Simulation summary

## rhombohedral AuHf2C (No. 160)
rev-vdW-DF2 results
energy of formation: -0.75 eV/atom

## Li3TaSe2Te2 (Cmm2), +0.75% uniaxial strain along [010]
DFT (r2SCAN) results
longest distance from Li to its first shell of neighbours: 3.291 Å
mean transverse strain: -0.207 %

## rhombohedral Zr3O (No. 167)
rSCAN results
calculated band gap: 0.00 eV

## monoclinic AgLuSe2 (No. 10)
DFT (r2SCAN) results
mean electron mass: 0.21 m_e

## monoclinic MgCa2TeO6 (No. 12)
r2SCAN+D3(BJ)-ATM results
remark: doubtful
hole mass (harmonic mean over directions): 1.786 m_e

## InSb-IV (Cmcm), +2.4% uniaxial strain along [100]
AM05 results
density of states within about 0.4 eV of the Fermi level: 0.394 states/eV per atom

## Mn2AlGe (I4mm), -1% uniaxial strain along [110]
SevenNet-l3i5 (machine-learned potential) results
remark: without LO-TO splitting
top optical phonon: 424 cm-1

## rhombohedral Mg2BaLi2Ge2 (No. 166)
SOGGA results
calculated band gap: 0.00 eV

## PdAl2 (Fm-3m)
DFT-PBEsol results
remark: without LO-TO splitting
top optical phonon: 284 cm-1

## rhombohedral ZnMg5S3Se3 (No. 146)
hybrid DFT (HSE06) results
calculated band gap: 3.59 eV

## trigonal Pd9V2Ta (No. 164)
PBEsol+DMFT results
calculated band gap: 0.00 eV

## triclinic Al2CdSe3Te (No. 1)
BEEF-vdW results
volume: 28.9 Å³/atom

## orthorhombic Nb2HfC (No. 65)
DFT-PBEsol results
volume: 15.7 Å³/atom

## tetragonal CaRbCsCl4 (No. 107)
PET-OMat-S (machine-learned potential) results
bulk modulus: 18 GPa

## rhombohedral Hg4SSeTe2 (No. 160), cell parameters taken from Cd4SSeTe2
rMS-RPBEl results
density of states within about 0.2 eV of the Fermi level: 0.055 states/eV per atom

## rhombohedral TlYK2I6 (No. 146)
MVS results
mean electron mass: 0.96 m_e